First-principles data

AuTlSe$_{2}$ in I$\bar{4}$m2, (100) surface plane, 5.5 Å film by LDA → workfunction 5.13 eV
CrFeTe$_{2}$ in P$\bar{3}$m1, (10$\bar{1}$0) surface plane, 10.4 Å film by PBE → workfunction 4.38 eV
LiRhAl$_{2}$ in Fm$\bar{3}$m, (110) surface plane, 8.5 Å film by r2SCAN → workfunction 3.84 eV
ordered W$_{0.5}$Mo$_{0.5}$B$_{2}$ in R3m, (11$\bar{2}$0) surface plane, 4.5 Å film by PBEsol → workfunction 5.03 eV
W2GeSi3 in Cmmm, (010) surface, 11.9 Å film by PBEsol → workfunction 4.47 eV
LiOsO3 in R-3c, (11-20) surface, 10.2 Å film by PBE → workfunction 5.23 eV
MoAl12 in Im-3, (001) surface, 3.8 Å film by PBEsol → workfunction 4.22 eV
PbSi$_{2}$Ge$_{3}$ in Imm2, (010) surface plane, 18.4 Å film by PBEsol → workfunction 4.69 eV
GaAlNP in R3m, (11$\bar{2}$0) surface plane, 5.2 Å film by PBE+D4 → workfunction 4.54 eV
MoGeSi in Pmn2$_{1}$, (100) surface plane, 8.4 Å film by PBE → workfunction 4.67 eV
Al$_{4}$Ga$_{2}$Te$_{3}$Se$_{3}$, Pb-on-Ga substitution (Pb$_{Ga}$) (next to 1 Al and 3 Se) in a sheet, 25% Pb by LDA (remark: doubtful) → workfunction 4.84 eV
CuBr$_{2}$ in C2/m, 2D slab, 2 layers by PBE+D3(BJ) → workfunction 5.93 eV
VSnSe$_{4}$ in P2/m, 2D slab, 2 layers by r2SCAN+D3(BJ) → workfunction 5.87 eV
AgAl in R$\bar{3}$m, (11$\bar{2}$0) surface plane, 10.2 Å film by PBE+D3(BJ) → workfunction 4.29 eV
SnSi$_{3}$CGe$_{3}$ in Cm, (010) surface plane, 5.7 Å film by PBE → workfunction 4.75 eV
Nb$_{4}$CoSi in P4/mcc, (101) surface plane, 7.7 Å film by r2SCAN → workfunction 4.11 eV
NiZn, thin film exposing the (110) face, about 12 Å thick by AM05 → workfunction 4.48 eV
NiAl$_{5}$ in P2/m, (001) surface plane, 6.6 Å film by r2SCAN → workfunction 4.13 eV
Ta$_{3}$MoSe$_{5}$S$_{3}$, 2D slab by r2SCAN → workfunction 5.68 eV
TiVCo$_{2}$Si$_{2}$ in Pmn2$_{1}$, (100) surface plane, 7.2 Å film by PBE → workfunction 4.53 eV
TaSnS$_{3}$Se in Pm, 2D slab, 2 layers by r2SCAN+rVV10 (remark: doubtful) → workfunction 5.43 eV
RuPb$_{2}$ in P4$_{2}$/mnm, (100) surface plane, 10.1 Å film by PBEsol → workfunction 3.96 eV
In, thin film exposing the (110) face, about 15 Å thick, with Al for the outermost In by PBE → workfunction 4.28 eV
HfSeTe in P3m1, 2D slab, 2 layers by r2SCAN+rVV10 (remark: doubtful) → workfunction 4.91 eV